DFT results

Calculations on D023 HfAl3 [I4/mmm] with r2SCAN meta-GGA yield a Drude plasma energy of 4.7 eV, a r.m.s. band velocity at the Fermi level of 0.73 ×10⁶ m/s, a sum of the spin-up and spin-down DOS at the Fermi energy of 0.26 per eV per atom, an EPC constant λ of 0.23, a transport electron-phonon coupling constant of 0.23 and a phonon energy at which the cumulative transport electron-phonon coupling reaches half its total of 26 meV.